| compound | method | remark | shortest bond from adsorbate Al to surface Ni [Å] | shortest bond from adsorbate Al to surface Al [Å] | shortest bond from adsorbate I to surface Al [Å] | shortest bond from adsorbate I to surface Ni [Å] | longest C-C bond length within the adsorbate [Å] | Al-C bond length within the adsorbate [Å] |
|---|---|---|---|---|---|---|---|---|
| Al(CH2CHCH2)I2 on the mixed aluminum/nickel-terminated NiAl (110) surface | rev-vdW-DF2 | a bond is so stretched that an adsorbate may be little more than its pieces; some starts fell apart, so it may be short-lived | 2.33 | 2.87 | 2.96 | 2.72 | 1.47 | 2.03 |